HSE06 gives Ba on In's site in bixbyite In2O3 [Ia-3] (S6-symmetric In site, charge -1) (remark: rough, as an atom is too loosely held to be harmonic) a harmonic barium–oxygen stretch constant for the 3 closest oxygen atoms of 4.2 eV/Å² and a k_stretch(Ba–O) for the 4th–6th nearest O of 2.6 eV/Å².